Calculated properties

r²SCAN+rVV10 gives KAmS2 in R-3m an on-site magnetic moment m_Am of 5.88 μB and an on-site magnetic moment m_S of -0.12 μB. r²SCAN predicts that Zr2VNi9 in P4/mmm has an average interband dielectric loss factor ε″ over the 800–2500 nm band of 31. r²SCAN predicts that NiSi3P2 in P1 has a color coordinate L* of 75, a CIELAB a* of 0.00, a b* (CIELAB color) of -1 and a chroma in the CIE L*a*b* colour space of 1. r²SCAN predicts that Zr3Co7Cu2 in R-3m has a number of 4d electrons per zirconium atom in filled states of 3.2, a zirconium 4d band centre (filled states only, Fermi level at zero) of -2.55 eV, a number of 3d electrons per cobalt atom in filled states of 7.8, a cobalt 3d band centre (filled states only, Fermi level at zero) of -2.46 eV, a number of 3d electrons per copper atom in filled states of 9.7 and a copper 3d band centre (filled states only, Fermi level at zero) of -3.68 eV. r²SCAN predicts that Zr4TaFe5 in P4/mmm has a resistivity–mean free path product along the worst axis of 26.3 ×10⁻¹⁶ Ω m². r²SCAN predicts that K4YAc3O8 in R-3m has a Vzz(Y) of 6.13 ×10²¹ V/m², a ηQ(Y) of 0.00, a Vzz(Ac) of 48.9 ×10²¹ V/m² and a ηQ(Ac) of 0.42. r²SCAN gives LiCeAc2S5 in Cmc21 a first-neighbor distance r(Li–S) of 2.38 Å, a first-neighbor distance r(Ce–S) of 2.74 Å and a first-neighbor distance r(Ac–S) of 3.00 Å. r²SCAN predicts that La2MnIr3Si4 in P-4m2 has a mean atoms-in-molecules (AIM) basin volume for La of 19.7 Å^3, a mean atoms-in-molecules (AIM) basin volume for Mn of 13.1 Å^3, a mean atoms-in-molecules (AIM) basin volume for Ir of 24.0 Å^3 and a mean atoms-in-molecules (AIM) basin volume for Si of 13.4 Å^3.